Computed values

Ba-Tl-Bi compound Ba5TlBi2 (I4/mcm) | r²SCAN | calculated band gap 0.00 eV
magnesium indium selenide (MgIn2Se4) (I-4) | an optimally tuned hybrid (PBE-based, with a spin-orbit correction) | calculated excess of the least direct gap over the band gap, by the optimally tuned hybrid 0.00 eV
thallium bismuth selenide (TlBiSe2) (R-3m) | HSE06 | calculated least direct gap 0.49 eV
La-Bi compound La5Bi3 (P63/mcm) | r²SCAN | volume 34.6 Å³/atom
boron oxyfluoride (BOF) (Pmn21) | HSE06 | calculated band gap 11.15 eV
thallium tin fluoride TlSnF3 (R3m) | HSE06 | calculated band gap 3.20 eV
cobalt palladium chloride CoPd3Cl8 (R-3m) | r²SCAN+U | largest atomic moment 2.68 μB | magnetisation 0.00 T | lead of parallel spins over the best other order -3 meV per magnetic atom
magnesium zirconium telluride MgZr3Te6 (R-3) | r²SCAN | net moment 0.00 μB/atom
sodium manganese trifluoride (NaMnF3) (Cmcm) | r²SCAN+U | net moment 0.00 μB/atom
sodium copper phosphide Na2CuP (P63/mmc) | HSE06 | energy of formation -0.33 eV/atom
In4As2Se3 (P3m1) | r²SCAN+rVV10 | density 5.67 g/cm³ | energy above competing phases 22 meV/atom | cohesive energy 3.27 eV/atom
LaThPS3 (P21/m) | r²SCAN | bulk modulus 87 GPa